{"formula": "the gas-phase silylation ZrF4 + SiH2Cl2 → Zr(SiHCl2)F3 + HF", "xc": "ωB97X-D3(BJ)", "length of the first reactant's zirconium–fluorine bond undergoing reaction [Å]": 1.90, "Mayer bond order of the first reactant's reacting zirconium–fluorine bond": 0.92, "Hirshfeld charge of Zr in the first reactant [e]": 1.06, "separation between the H and Si atoms of the second reactant's reacting bond [Å]": 1.47, "second-reactant Mayer bond order for the H–Si bond that undergoes reaction": 0.94}